Computed values

Formula; Symmetry; Case; Method; Result; expt.
TaVN2; Cm; -; r2SCAN; "theoretical density 9.167 g/cc; nearest-neighbor distance averaged over all atoms 1.916 angstrom; a-axis lattice constant 12.55 angstrom; lattice constant b 3.096 angstrom; c lattice constant 5.306 angstrom; cell angle beta (conventional cell) 114.0 degrees"; -
HfTaS3Se; P3m1; -2.25% uniaxial strain along [1-100]; LDA; near-Fermi-level density of states (DOS, window half-width ≈ 0.2 eV) 0.363 states/eV per atom; -
VMoC; P3m1; -0.5% biaxial strain in the (11-20) plane; PBE; "a-axis lattice constant 2.973 angstrom; c lattice constant 4.553 angstrom; theoretical density 7.541 g/cc; nearest-neighbor distance averaged over all atoms 2.048 angstrom; shortest V–neighbor distance in the first coordination shell 2.019 angstrom; maximum distance from V to its first-shell neighbors 2.027 angstrom"; -
InP; P6₃/mmc; -; LDA; bulk modulus B_0 85 GPa; InP (cubic, F-43m): bulk modulus = 71 GPa
ScTi₃N₄; Pm3̄m; +2% biaxial strain in the (001) plane; GFN1-xTB (tight binding); atomic volume 10 Å^3/atom; -
B₂PAs; P4̄m2; -; PBEsol; atomic volume 13 Å^3/atom; -
TaSn₃Se₈; -; sheet, +2% biaxial strain in its plane; r2SCAN; "strain-induced change in total energy 8.233 meV atom⁻¹; mean normal membrane stress (tension positive) 1.519 N/m"; -
Cs2NaInF6; Fm-3m; -; LDA; calculated E_g^dir 5.755 eV; -